DFT results

## amorphous InGaZnO4 (cooled at 270 K/ps), O atom (neighbours Ga at 1.84 Å (which has 4 O), Ga at 1.92 Å (4 O), In at 2.24 Å (5 O), In at 2.46 Å (6 O); 3.13 Å from the defect) at an O vacancy (charge +2; the missing O was bonded to 1 In, 1 Ga and 1 Zn; nearest metals Zn at 1.7 Å, In at 2.1 Å, Ga at 2.9 Å, Zn at 3.2 Å and Zn at 3.5 Å)
LAK ΔSCF on r2SCAN geometries results
remark: not checked against measurements; a learned potential made the glass; includes a lasting rearrangement of the glass; without the cell's charged background, about 0.2 eV higher per unit of positive charge
XPS chemical shift ΔEb of the O 1s level relative to its mean in the defect-free film: 1.06 eV